compound  symmetry  system  method  theoretical band gap [eV]
PbCd5S3Se3  No. 8  -  r2SCAN  1.21
β-magnesium hydride  No. 205  -  LDA  2.37
ordered Cs0.5Li0.5Cl0.5I0.5  No. 160  -  HSE06@PBE  4.54
IrPt2NiSi2  No. 166  P = 4 GPa  r2SCAN+rVV10  0.00